## cubic ScMgRhGa (F-43m, no. 216)
r²SCAN results
unscreened Drude plasma frequency ħω_p: 5.98 eV
lowest plasmon energy ħω_pl: 13.69 eV
localized surface plasmon resonance quality factor −ε1/ε2 at 633 nm: 0.29
solar-weighted absorptance of an optically thick sample: 37 %
visible light transmission (VLT) through a 10 nm film: 44 %
mean imaginary dielectric constant ε₂ due to interband transitions at wavelengths of 800 to 2500 nm: 33

## Na2Sr6Rh (Fm-3m)
r²SCAN results
unscreened Drude plasma frequency ħω_p: 2.62 eV
lowest plasmon energy ħω_pl: 4.94 eV
spectral width of the transmission window above the plasmon: 0.00 eV
localized surface plasmon resonance quality factor −ε1/ε2 at 633 nm: 1.4
solar-weighted absorptance of an optically thick sample: 34 %
visible light transmission (VLT) through a 10 nm film: 64 %

## orthorhombic Pd5Zn2As (Pbam, no. 55)
r²SCAN results
unscreened Drude plasma frequency ħω_p: 3.40 eV
lowest principal unscreened plasma frequency: 2.76 eV
localized surface plasmon resonance quality factor −ε1/ε2 at 633 nm: 0.28
solar-weighted absorptance of an optically thick sample: 39 %
visible light transmission (VLT) through a 10 nm film: 24 %
width of the energy range where the principal components of Re ε differ in sign: 0.00 eV

## Pd9In2Sn (P4/mmm)
r²SCAN results
unscreened Drude plasma frequency ħω_p: 4.37 eV
lowest principal unscreened plasma frequency: 4.05 eV
localized surface plasmon resonance quality factor −ε1/ε2 at 633 nm: 0.43
solar-weighted absorptance of an optically thick sample: 37 %
visible light transmission (VLT) through a 10 nm film: 19 %
width of the energy range where the principal components of Re ε differ in sign: 0.00 eV

## orthorhombic YNiGaAl3 (Cmcm, no. 63)
r²SCAN results
unscreened Drude plasma frequency ħω_p: 4.40 eV
lowest principal unscreened plasma frequency: 2.99 eV
lowest plasmon energy ħω_pl: 15.11 eV
solar-weighted absorptance of an optically thick sample: 39 %
visible light transmission (VLT) through a 10 nm film: 18 %
width of the energy range where the principal components of Re ε differ in sign: 0.00 eV

## orthorhombic Pd5Bi6 (Immm, no. 71)
r²SCAN results
unscreened Drude plasma frequency ħω_p: 5.37 eV
lowest principal unscreened plasma frequency: 4.87 eV
lowest plasmon energy ħω_pl: 10.72 eV
localized surface plasmon resonance quality factor −ε1/ε2 at 633 nm: 0.54
solar-weighted absorptance of an optically thick sample: 34 %
visible light transmission (VLT) through a 10 nm film: 28 %

## monoclinic La6BiP2S3 (C2/m, no. 12)
r2SCAN+rVV10 results
unscreened Drude plasma frequency ħω_p: 3.24 eV
lowest principal unscreened plasma frequency: 2.72 eV
lowest plasmon energy ħω_pl: 1.42 eV
spectral width of the transmission window above the plasmon: 0.15 eV
solar-weighted absorptance of an optically thick sample: 61 %
visible light transmission (VLT) through a 10 nm film: 60 %

## cubic BaRhGa (P2_13, no. 198)
r²SCAN results
unscreened Drude plasma frequency ħω_p: 1.96 eV
lowest plasmon energy ħω_pl: 10.86 eV
solar-weighted absorptance of an optically thick sample: 47 %
visible light transmission (VLT) through a 10 nm film: 28 %
mean imaginary dielectric constant ε₂ due to interband transitions at wavelengths of 800 to 2500 nm: 28

## tetragonal RhPdPt2 (P4/mmm, no. 123)
r²SCAN results
unscreened Drude plasma frequency ħω_p: 7.06 eV
lowest principal unscreened plasma frequency: 6.45 eV
localized surface plasmon resonance quality factor −ε1/ε2 at 633 nm: 0.93
solar-weighted absorptance of an optically thick sample: 21 %
visible light transmission (VLT) through a 10 nm film: 16 %
width of the energy range where the principal components of Re ε differ in sign: 0.00 eV

## orthorhombic Zr6C2O (Pnnm, no. 58)
r²SCAN results
unscreened Drude plasma frequency ħω_p: 2.14 eV
lowest principal unscreened plasma frequency: 1.71 eV
lowest plasmon energy ħω_pl: 17.02 eV
localized surface plasmon resonance quality factor −ε1/ε2 at 633 nm: 0.01
solar-weighted absorptance of an optically thick sample: 48 %
visible light transmission (VLT) through a 10 nm film: 35 %

## cubic CaMgRh4 (F-43m, no. 216)
r²SCAN results
unscreened Drude plasma frequency ħω_p: 4.93 eV
lowest plasmon energy ħω_pl: 9.65 eV
localized surface plasmon resonance quality factor −ε1/ε2 at 633 nm: 0.97
solar-weighted absorptance of an optically thick sample: 28 %
visible light transmission (VLT) through a 10 nm film: 23 %
mean imaginary dielectric constant ε₂ due to interband transitions at wavelengths of 800 to 2500 nm: 57

## tetragonal Y2PdPt (P4/mmm, no. 123)
r²SCAN results
unscreened Drude plasma frequency ħω_p: 6.45 eV
lowest principal unscreened plasma frequency: 6.36 eV
lowest plasmon energy ħω_pl: 11.51 eV
localized surface plasmon resonance quality factor −ε1/ε2 at 633 nm: 0.52
solar-weighted absorptance of an optically thick sample: 39 %
visible light transmission (VLT) through a 10 nm film: 46 %

## La2ScPt3Al4 (P-4m2)
r²SCAN results
unscreened Drude plasma frequency ħω_p: 3.82 eV
lowest principal unscreened plasma frequency: 1.87 eV
lowest plasmon energy ħω_pl: 14.16 eV
localized surface plasmon resonance quality factor −ε1/ε2 at 633 nm: 0.33
solar-weighted absorptance of an optically thick sample: 40 %
visible light transmission (VLT) through a 10 nm film: 31 %

## rhombohedral YHfPd2 (R-3m, no. 166)
r²SCAN results
unscreened Drude plasma frequency ħω_p: 4.18 eV
lowest principal unscreened plasma frequency: 3.38 eV
lowest plasmon energy ħω_pl: 12.02 eV
localized surface plasmon resonance quality factor −ε1/ε2 at 633 nm: 0.34
solar-weighted absorptance of an optically thick sample: 43 %
visible light transmission (VLT) through a 10 nm film: 37 %

## tetragonal Ag2In5 (I4/mmm, no. 139)
r²SCAN results
unscreened Drude plasma frequency ħω_p: 8.05 eV
lowest principal unscreened plasma frequency: 7.09 eV
lowest plasmon energy ħω_pl: 10.59 eV
localized surface plasmon resonance quality factor −ε1/ε2 at 633 nm: 2.5
solar-weighted absorptance of an optically thick sample: 11 %
visible light transmission (VLT) through a 10 nm film: 16 %

## Fe2CuAl2 (R-3m)
r²SCAN results
unscreened Drude plasma frequency ħω_p: 3.39 eV
lowest principal unscreened plasma frequency: 2.19 eV
lowest plasmon energy ħω_pl: 17.38 eV
solar-weighted absorptance of an optically thick sample: 43 %
visible light transmission (VLT) through a 10 nm film: 21 %
width of the energy range where the principal components of Re ε differ in sign: 0.00 eV

## tetragonal HfZrNbAu (P4mm, no. 99)
r²SCAN results
unscreened Drude plasma frequency ħω_p: 5.24 eV
lowest principal unscreened plasma frequency: 4.57 eV
lowest plasmon energy ħω_pl: 13.99 eV
localized surface plasmon resonance quality factor −ε1/ε2 at 633 nm: 0.27
solar-weighted absorptance of an optically thick sample: 38 %
visible light transmission (VLT) through a 10 nm film: 26 %

## Sr2Pd2Al3 (C2/m)
r²SCAN results
unscreened Drude plasma frequency ħω_p: 4.06 eV
lowest principal unscreened plasma frequency: 3.01 eV
lowest plasmon energy ħω_pl: 12.36 eV
localized surface plasmon resonance quality factor −ε1/ε2 at 633 nm: 0.49
solar-weighted absorptance of an optically thick sample: 42 %
visible light transmission (VLT) through a 10 nm film: 41 %

## orthorhombic YPtAu (Cmcm, no. 63)
r²SCAN results
unscreened Drude plasma frequency ħω_p: 4.57 eV
lowest principal unscreened plasma frequency: 4.36 eV
lowest plasmon energy ħω_pl: 11.14 eV
solar-weighted absorptance of an optically thick sample: 47 %
visible light transmission (VLT) through a 10 nm film: 28 %
width of the energy range where the principal components of Re ε differ in sign: 0.00 eV

## tetragonal Ca5In2Sn (I4/mcm, no. 140)
r²SCAN results
unscreened Drude plasma frequency ħω_p: 2.13 eV
lowest principal unscreened plasma frequency: 1.96 eV
lowest plasmon energy ħω_pl: 10.72 eV
localized surface plasmon resonance quality factor −ε1/ε2 at 633 nm: 0.12
solar-weighted absorptance of an optically thick sample: 47 %
visible light transmission (VLT) through a 10 nm film: 31 %

## cubic Co2TaAl (Fm-3m, no. 225)
r²SCAN results
unscreened Drude plasma frequency ħω_p: 3.25 eV
solar-weighted absorptance of an optically thick sample: 54 %
visible light transmission (VLT) through a 10 nm film: 20 %
mean imaginary dielectric constant ε₂ due to interband transitions at wavelengths of 800 to 2500 nm: 13

## Ba3Au2Zn2 (Immm)
r²SCAN results
unscreened Drude plasma frequency ħω_p: 3.23 eV
lowest principal unscreened plasma frequency: 2.72 eV
lowest plasmon energy ħω_pl: 7.29 eV
localized surface plasmon resonance quality factor −ε1/ε2 at 633 nm: 0.78
solar-weighted absorptance of an optically thick sample: 37 %
visible light transmission (VLT) through a 10 nm film: 39 %

## tetragonal Hf2Pd2Cu2InAl (P-4m2, no. 115)
r²SCAN results
unscreened Drude plasma frequency ħω_p: 4.03 eV
lowest principal unscreened plasma frequency: 3.80 eV
lowest plasmon energy ħω_pl: 13.61 eV
localized surface plasmon resonance quality factor −ε1/ε2 at 633 nm: 0.25
solar-weighted absorptance of an optically thick sample: 48 %
visible light transmission (VLT) through a 10 nm film: 38 %

## Sc3Ir2PdSn3 (P-62m)
r²SCAN results
unscreened Drude plasma frequency ħω_p: 2.35 eV
lowest principal unscreened plasma frequency: 1.43 eV
lowest plasmon energy ħω_pl: 13.36 eV
solar-weighted absorptance of an optically thick sample: 48 %
visible light transmission (VLT) through a 10 nm film: 24 %
width of the energy range where the principal components of Re ε differ in sign: 0.00 eV